{"formula": "Ta2ZrV2N5", "sg": "P3m1", "xc": "TM", "DOS within ~0.2 eV of E_F [states/eV per atom]": 0.254}
{"formula": "GaAl3N3Bi", "sg": "P3m1", "xc": "r2SCAN", "DOS within ~0.2 eV of E_F [states/eV per atom]": 0.143}
{"formula": "Ba3GaO", "sg": "Pm-3m", "xc": "rMS-RPBEl", "DOS within ~0.2 eV of E_F [states/eV per atom]": 0.970}
{"formula": "Ti2PdAu", "sg": "Fm-3m", "case": "on the lattice of Sc2PdAu", "xc": "r2SCAN", "DOS within ~0.2 eV of E_F [states/eV per atom]": 0.981, "mean Fermi velocity ⟨v_F⟩ [10⁵ m/s]": 3.408, "spin polarization near E_F [%]": 30.79, "highest spin moment of any atom [μB]": 1.091}
{"formula": "Ti5Ag3", "sg": "P-4m2", "xc": "HISS", "DOS within ~0.2 eV of E_F [states/eV per atom]": 0.410, "spin polarization near E_F [%]": 14.76, "highest spin moment of any atom [μB]": 1.467}
{"formula": "TiCuGe", "sg": "P-62m", "case": "on the lattice of TiPdGe", "xc": "LAK", "DOS within ~0.2 eV of E_F [states/eV per atom]": 0.934}
{"formula": "HfAu", "sg": "P4/nmm", "xc": "PBEsol", "DOS within ~0.2 eV of E_F [states/eV per atom]": 0.495, "mean Fermi velocity ⟨v_F⟩ [10⁵ m/s]": 5.082}
{"formula": "TiMoSSe3", "sg": "P3m1", "xc": "vdW-DF-cx", "DOS within ~0.2 eV of E_F [states/eV per atom]": 0.322}
{"formula": "ZrTiNb2N4", "sg": "Pmm2", "xc": "WC", "DOS within ~0.2 eV of E_F [states/eV per atom]": 0.373}
{"formula": "Sc2Co3Ir", "sg": "R-3m", "xc": "mBEEF", "DOS within ~0.2 eV of E_F [states/eV per atom]": 1.016}
{"formula": "HfTi2Cu3", "sg": "P-3m1", "xc": "r2SCAN", "DOS within ~0.2 eV of E_F [states/eV per atom]": 0.610, "spin polarization near E_F [%]": 7.20, "highest spin moment of any atom [μB]": 0.907}
{"formula": "ScZrRh6", "sg": "P4/mmm", "xc": "optB88-vdW", "DOS within ~0.2 eV of E_F [states/eV per atom]": 0.951}